Crystal  Theory  Remark  Second-lowest directional hopping barrier for surface diffusion [eV]
lone Rh adatom on the bare (010) face of NiSi (space group No. 62 in the Pnma setting, b shortest)  rev-vdW-DF2  the same calculation in r2SCAN+rVV10 missed its lab check on barriers; the thin slab distorts; the surface is metastable, as it has a lower form  2.778
Mo monomer on a monolayer of Ru strained pseudomorphically to Ta(110)  r2SCAN+rVV10  not checked against measurements; the adatom is metastable, as it's lower once it enters or rearranges the surface; it may sink or react before it hops; the program warned about an electronic state; the slab's magnetism may be an artefact; the clean slab's structure differs between functionals; the added element's arrangement is assumed  0.654